DFT results

* interstitial O in amorphous In-Ga oxide (In:Ga = 3:1), at a site where it rests at charge 0 as a peroxide ion, with O bonded to In at 2.11 Å, In at 2.13 Å, and O bonded to In at 2.12 Å, Ga at 2.14 Å: HISS (remark: a learned potential made the glass; not checked against measurements, and a related check on crystals missed; a single hole may be bound too weakly; one site in one model; includes a lasting rearrangement of the glass) E_CBM - E(0/-) 0.26 eV, E(0/-) - E_VBM 2.93 eV
* F on O's site in amorphous In-Ga-Zn oxide (In:Ga:Zn = 4:1:1), at an O site originally bonded to Zn at 2.02 Å, In at 2.16 Å, In at 2.16 Å, In at 2.39 Å: HISS (remark: a learned potential made the glass; not checked against measurements; one site in one model) E_CBM - E(+/-) -0.49 eV